oxygen vacancy with incorporated nitrogen near the interface of amorphous SiO2 on amorphous InGaZnO4, model 2, depth in a-InGaZnO4 = 0.5 Å, relative to interface 2 by hybrid DFT (HSE06) (remark: one site in one model; this method missed its lab check) -> isotropic 14N hyperfine parameter at the most spin-polarized atom in charge state +2 43.5 MHz